Formula, Symmetry, System, Theory, Remark, Total-energy difference E − E(ordered C2/m) [meV atom⁻¹]
YSc2In2N5, Cm, -, PBE0+D3(BJ)-ATM, doubtful: it includes the strain energy of another functional's geometry, 7.050
MoSeTe, P63mc, -, rev-vdW-DF2, -, 10.74
ordered PbS0.75Te0.25, Cc, "P1 ordering, 42% unlike pairs", DFT-LDA, doubtful: it includes the strain energy of another functional's geometry, -0.724
Ta2NbWO8, P2/m, -, DFT (PBEsol), doubtful: it includes the strain energy of another functional's geometry, 2.506
ordered Na0.5Li0.5YS2, P1, Cm ordered phase, MACE-MPA-0+D3(BJ) (machine-learned potential), -, 21.34
AlTaO4, P-1, "P-1 ordering, 71% unlike pairs", MACE-MPA-0 (machine-learned potential), -, 8.185
ordered PbS0.5Se0.5, P-1, P-1 ordered phase, PBEsol0, doubtful: it includes the strain energy of another functional's geometry, 1.730
ordered Hf0.75Zr0.25Se2, P2/m, -, PET-MAD-S 1.6+D3(BJ) (machine-learned potential), -, 0.147